the ScAsTe (010) surface (Pnma) (9.7 Å slab) was studied in r²SCAN, where its workfunction equals 4.67 eV. The (10-10) surface of Ti6GeSi2 (P-62m) (11.9 Å film) was studied in SG4, where its workfunction equals 3.89 eV. Within HSE, the (101) surface of HfTa4Si3 (I4/mcm) (4.5 Å film) is found to have a workfunction of 4.09 eV. The (10-10) surface of Cs2BiF6 (P-3m1) (22.4 Å film) was studied in r²SCAN+SOC, where its workfunction equals 5.07 eV. The (11-20) surface of SrRh2Zn (R-3m) (10.9 Å film) was studied in r²SCAN+D3(BJ)-ATM, where its workfunction equals 3.74 eV. the LaCu2P2 (100) surface (P4/nmm) (4.2 Å slab) was studied in HSE, where its workfunction equals 4.18 eV. Within r²SCAN, the Y3Ni2Si2 (010) surface (Immm) (6.1 Å slab) is found to have a workfunction of 3.69 eV. Within HLE17, the Sn5BiSe6 (010) surface (C2/m) (18.6 Å slab) is found to have a workfunction of 4.43 eV. The (100) surface of Y3ZnN (Cmcm) (7.0 Å film) was studied in HSE, where its workfunction equals 2.46 eV. the PdAgS4 (010) surface (P2/c) (3.9 Å slab) was studied in HSE, where its workfunction equals 5.54 eV. Within LDA, the MgVN2 (11-20) surface (R-3m) (7.2 Å slab) is found to have a workfunction of 3.60 eV. A (100) slab of LaCoNiP2 (thickness ~8 Å, Y replacing the outermost La atoms) was studied in GGA-PBEsol, where its workfunction equals 4.29 eV. Within LDA, the (11-20) surface of PtNi3 (R-3m) (3.9 Å film) is found to have a workfunction of 4.75 eV. Within rMS-RPBEl, the CaCu4Zn4 (101) surface (I4/m) (7.6 Å slab) is found to have a workfunction of 3.85 eV. the Cu3Au-type NbIr3 (311) surface (3.5 Å slab) was studied in BLYP, where its workfunction equals 3.97 eV. Within GGA-PBEsol, the Pt2CuAl (100) surface (I4/mmm) (4.0 Å slab) is found to have a workfunction of 5.15 eV. The (110) surface of Au5Cu4Ge (P4/mmm) (4.4 Å film) was studied in BEEF-vdW, where its workfunction equals 5.05 eV. the MnAuO3 (100) surface (P21/m) (13.3 Å slab) was studied in GGA-PBEsol (remark: not the ground state), where its workfunction equals 5.74 eV. Within r²SCAN+SOC, the (100) surface of Sc5SbSe5 (C2/m) (11.5 Å film) is found to have a workfunction of 3.79 eV. Within r²SCAN, the UTcC2 (001) surface (Pnma) (16.4 Å slab) is found to have a workfunction of 4.70 eV. Within r²SCAN+D3(BJ)-ATM+SOC, the TaPtCuZn (110) surface (F-43m) (8.7 Å slab) is found to have a workfunction of 4.58 eV. A (100) film of Mo2RuNi (about 8 Å thick ({110} on the underlying tetragonal axes), with Ag for the outermost Ni) was studied in BEEF-vdW, where its workfunction equals 4.65 eV. the Sc2CoGa (110) surface (Fm-3m) (6.8 Å slab) was studied in PBEsol+SOC (remark: not the ground state), where its workfunction equals 3.80 eV. the CaCo2SiP (100) surface (I4mm) (7.6 Å slab) was studied in HSE, where its workfunction equals 4.17 eV.